First-principles data

amorphous InGaZnO4 of low density (4.75 g/cm³), Ga atom (bonded to 4 O at 1.81 to 1.91 Å) (the 3rd highest in coupling of 3 such), defect-free, quenched sample 6; r2SCAN with semicore states (remark: such values missed their lab check; a learned potential made the glass); ⁷¹Ga QCC (C_Q) -16.7 MHz